| compound | space group | case | functional | remark | result |
|---|---|---|---|---|---|
| wurtzite GaN | P63mc, No. 186 | (Be(Ga)–P(N)) defect complex, charge state +1 | r²SCAN | - | Bader charge of N (mean over 2 atoms 4.2 Å from the defect's centre) -1.59 e; Bader charge of N (one atom 4.3 Å from the defect's centre) -1.59 e; Bader charge of N (one atom 5.2 Å from the defect's centre) -1.59 e |
| monoclinic HfO2 | P21/c | Sn on Hf's site next to Y on Hf's site, charge +1, spin 1, about C1 symmetry, nucleus: O with 1 Sn at 2.01 Å, 1 Hf at 2.10 Å, 1 O at 2.25 Å and 1 Y at 2.38 Å, 3.02 Å from the atom with the most spin | r2SCAN on HSE06 geometries | in a test radical the isotropic part was over 25% off the all-electron value | isotropic ¹⁷O hyperfine coupling a -27.7 MHz; axial ¹⁷O hyperfine coupling b (A∥ = a + 2b) -26.8 MHz |
| clean bixbyite In2O3(111) surface | - | I atom (in H2ISi; bonded to Si) of reacted SiH2I2 (split into H2ISi (on O) and I (on In)), at a coverage of 0.56/nm² | r2SCAN ΔSCF on r2SCAN+rVV10 geometries | its lab check passed, but had no case like this; other products may be lower | core-level I 3d5/2 binding energy (from the vacuum level of the adsorbate-free surface, calibrated to one measured line) 626.17 eV |
| gaseous MnO(OH)2 | - | name: dihydroxooxomanganese | G0W0@ωB97X-D3(BJ)//ωB97X-D3(BJ) | not checked against measurements | binding energy of occupied level 19 (counted from the highest, with levels of like energy grouped) 17.5 eV; binding energy of occupied level 20 (counted from the highest, with levels of like energy grouped) 28.8 eV; binding energy of occupied level 21 (counted from the highest, with levels of like energy grouped) 30.8 eV |
| reaction in water with HF and SiF3(OAl(OH)2(H2O)) as reactants and SiF4 and Al(OH)3(H2O) as products | - | pure water as a continuum only, non-dissociated solutes at 1 mol/L | ωB97M-V/C-PCM//B3LYP-D4 | checked against only a few measurements | Gibbs energy of reaction at 25 °C 19.0 kJ/mol |
| gas-phase dissociation GaCl2(iPr-amd)⁺ → GaCl(iPr-amd)⁺ + Cl | - | iPr-amd: N,N'-diisopropylacetamidinato | ωB97M-V//ωB97X-D3(BJ) | not checked against measurements | dissociation energy at 0 K 2.43 eV |
| SiC | P63mc, No. 186 | polytype 6H, tensile axis [2-1-10], other σ_ij = 0 | GGA-PBEsol | - | true tensile stress (at 30% tensile strain) 55.0 GPa; true tensile stress (at 32.5% tensile strain) 54.6 GPa |
| gas-phase dissociative electron attachment e⁻ + La(vinyl)3 → La(vinyl)2⁻ + C2H3 | - | - | B2GP-PLYP-D3(BJ)//ωB97X-D3(BJ) | not checked against measurements | thermochemical threshold energy at 0 K 2.75 eV |
| substitutional Sc at a site 2.1 Å below the Cu(111) surface | - | - | RPBE on rescaled rev-vdW-DF2 geometries | the same calculation in rev-vdW-DF2 missed its lab check on pure metals | substitution energy (Sc taken from solid Sc, Cu returned to solid Cu) -0.27 eV; segregation energy (from the like site 4.1 Å deep, negative if this site is favored) -0.10 eV |
| amorphous indium gallium zinc oxide with an atomic ratio of In:Ga:Zn = 1:4:1 | - | O atom (bonded to 3 Ga; 3.96 Å from the defect) at interstitial H (charge +1; as a hydroxyl; nearest metals Zn at 2.5 Å, Ga at 2.6 Å, In at 2.6 Å, Ga at 2.8 Å and Ga at 2.8 Å) | r²SCAN | such values missed their lab check; a learned potential made the glass; includes a lasting rearrangement of the glass | quadrupole coupling C_Q of ¹⁷O 5.09 MHz; field-gradient asymmetry η 0.83 |
| amorphous phase of Y2O3 | - | reaction Y-O + NH3 → Y-NH2 + H-O of one molecule with one Y-O bond, at one 2.33 Å bond picked for a low product, with the attacked Y bonded to 7 O, and the leaving O to 4 Y at angles of 103°, 132° and 139° to the bond, in the product | r2SCAN+rVV10 | a learned potential made the glass; other bonds change too | distance from the attacked Y to the leaving O 5.82 Å; distance from the attacked Y to the molecule's N 2.50 Å; distance from the molecule's N to the transferred H 5.72 Å; distance from the leaving O to the transferred H 1.01 Å |
| WS2 | - | recoiling S atom, 2H phase, one run with a 24.8 eV PKA bonded to 3 W atoms, 150-atom cell at 0 K, r2SCAN+rVV10 lattice constants, PKA launched ~3° off [10-10] and 65° from the vector to a bonded neighbour, aimed 1.4 Å wide of the W atom 3.7 Å in front | r2SCAN molecular dynamics | may be off, as a trajectory didn't conserve energy well | kinetic energy of the struck atom (at 3.7 fs) 23.67 eV; kinetic energy of the struck atom (at 5.6 fs) 22.46 eV; kinetic energy of the struck atom (at 8.55 fs) 20.19 eV; kinetic energy of the struck atom (at 11.68 fs) 17.67 eV; kinetic energy of the struck atom (at 17.4 fs) 13.57 eV; kinetic energy of the struck atom (at 27.4 fs) 7.52 eV |
| interstitial iridium impurity in amorphous hydrogenated silicon-rich nitride (SiN:H, 13% H) | - | charge: 0, configurational average over supercells | r2SCAN+rVV10 on r2SCAN geometries | not checked against measurements; the glass is a bond-switching model; a lower path may be missing | barrier to migrate 10 Å from its lowest site 4.22 eV |
| polar orthorhombic (Pca21) ZrO2 with La on 6.25% of the cation sites and compensating vacancies on 1.56% of the O sites | - | (111) film at 0% biaxial strain, one quasi-random Zr30La2O63 cell, uniform polarization reversal with oxygen crossing the cation planes, through Pbcm | HSE06 on r2SCAN+rVV10 geometries | - | calculated band gap (at the transition state) 4.87 eV |
| ferroelectric SrBi2Ta2O9 | - | Ca(Bi) center, at the chemical-potential limit giving the lowest formation energy, Δμ(Ca) = -5.63 eV, Δμ(Bi) = -1.58 eV (elemental references) | r2SCAN with HSE06 band edges | not checked against measurements | formation energy with Fermi level at valence band top (charge +1) 0.69 eV; formation energy with Fermi level at valence band top (charge -1) 2.42 eV; formation energy with Fermi level in mid gap 0.54 eV |
| amorphous indium-gallium oxide (2:1 In:Ga) | - | O atom (neighbours Ga at 1.85 Å (which has 5 O), Ga at 2.05 Å (5 O), In at 2.18 Å (6 O), In at 2.29 Å (7 O)), defect-free, melt-quenched sample 4, broadened by 1 eV, energy scale aligned to the experimental peak of ZnO | r2SCAN with a full core hole | such values missed their lab check; a learned potential made the glass | onset of the O K-edge absorption (where the cross-section reaches 0.25 Mb) 532.24 eV; centroid of the O K-edge absorption (over 528 to 548 eV) 538.50 eV; peak energy of the O K-edge absorption (1st of 2 peaks) 533.9 eV; peak energy of the O K-edge absorption (2nd of 2 peaks) 538.1 eV |